crystal & symmetry & case & theory & biaxial elastic modulus M at small strain [GPa] \\
\hline
HfO$_2$ & P2$_1$/c, monoclinic & monoclinic baddeleyite, a < b < c, β = 100°, under (001) biaxial tension with equal in-plane strains and zero out-of-plane normal stress & DFT-r2SCAN & 448 \\
GaAs & F$\bar{4}$3m, cubic & stretched equally in all directions within (110), thickness unconstrained & DFT-r2SCAN & 160 \\
GaN & P6$_3$mc, hexagonal & B4 structure, biaxial tension with ε$_{xx}$ = ε$_{yy}$ and σ$_{zz}$ = 0, z ⊥ (10$\bar{1}$0) & DFT-r2SCAN & 401 \\
Ru & P63/mmc & in biaxial tension in (10-10), equal strains in the plane, free along its normal & DFT-r2SCAN & 708 \\
Ir & Fm$\bar{3}$m, cubic & stretched equally in all directions within (100), thickness unconstrained & DFT-r2SCAN & 688 \\
Ge & Fd-3m & in biaxial tension in (110), equal strains in the plane, free along its normal & DFT-r2SCAN & 169 \\
Si & Fd$\bar{3}$m, cubic & stretched equally in all directions within (111), thickness unconstrained & DFT-r2SCAN & 233 \\